Task: estimate the hybrid DFT (HSE06) result for a defect pair of a F-for-C substitution and a Si vacancy defect in 4H-SiC (4H polytype, charge +2, spin 3/2, on the hexagonal site of Si and the quasi-cubic site of C, about Cs symmetry, nucleus: Si with 4 C at 1.84 to 1.89 Å, 1.84 Å from the atom with the most spin) (remark: a state with opposed spins is lower; not HSE06's ground state; the isotropic part lacks core polarization).
Answer: ²⁹Si a_iso 11.8 MHz and ²⁹Si anisotropic hyperfine parameter b (with A∥ = a + 2b) 0.28 MHz